Calculated properties

r²SCAN+SOC run on CuAgTi₂ (P4mm, #99) finished: density of states within about 0.2 eV of the Fermi level = 0.562 states/eV per atom, mean Fermi velocity = 3.843 10⁵ m/s
r2SCAN run on Sn₃CuBa (I4mm, #107) finished: phonon-limited resistivity at 300 K = 17.0 μΩ cm